DFT results

Compound; System; Functional; Remark; Result
isolated slab with 5 metal-atom layers built from bulk Fm-3m ZrO2 in the (111) orientation; both faces clean, not allowed to lower its symmetry; one-shot HSE06 on r2SCAN+rVV10 orbitals and geometries; "this method missed its lab check; keeps its phase only while its symmetry is held; the k-mesh can miss a band edge"; ionisation energy (from the bulk band edge, mean of both faces) 7.88 eV
isolated slab with 12 metal-atom layers built from bulk Fm-3m HfO2 in the (110) orientation; both faces clean, not allowed to lower its symmetry; r2SCAN+rVV10; "not checked against measurements; keeps its phase only while its symmetry is held; the k-mesh can miss a band edge"; "ionisation energy (mean of both faces) 5.11 eV; electron affinity (mean of both faces) 1.51 eV; calculated band gap (counting any surface states) 3.60 eV"
unsupported 5-cation-layer Hf0.5Zr0.5O2 (001) slab cleaved from the centrosymmetric orthorhombic Pbcn phase; Miller indices referred to a 5.0 × 5.7 × 5.2 Å cell, alternating Hf and Zr planes, clean surface; HSE06 on r2SCAN+rVV10 geometries; "not checked against measurements; the k-mesh can miss a band edge"; "ionisation energy (mean of both faces) 7.53 eV; electron affinity (mean of both faces) 2.46 eV; calculated band gap (counting any surface states) 5.07 eV"
substrate-free ultrathin film of anatase-type TiO2 (parent space group I41/amd, (101) orientation, 4 cation layers); 2 by 1 cell, each surface having taken up 4 H2O for every 39 Å²; one-shot HSE06 on r2SCAN+rVV10 orbitals and geometries; "this method missed its lab check; some molecules are loosely bound and turn easily; sensitive to the arrangement of H; the k-mesh can miss a band edge"; ionisation energy (from the bulk band edge, mean of both faces) 8.31 eV